Computed values

| Formula | Symmetry | System | Functional | Average DOS within approximately ±0.4 eV of the Fermi level [states/eV per atom] |
|---|---|---|---|---|
| Zr6AgIn | Pm-3 | magnesium atom occupying an indium lattice site (Mg_In), 1 in 4 | r²SCAN+D3(BJ)-ATM+SOC | 0.958 |
| TiAl3-type Pd3In | - | yttrium atom occupying an indium lattice site (Y_In), 20% Y | DFT (PBEsol) | 0.510 |
| CaCuO2 | P4/mmm | tin atom occupying a copper lattice site (Sn_Cu), 25% Sn | DFT (PBEsol) | 0.209 |
| ordered Hf0.2Zr0.8Co | P4/mmm | scandium atom occupying a zirconium lattice site (Sc_Zr) (site 1 of 2), 1 in 16 | DFT (PBEsol) | 0.986 |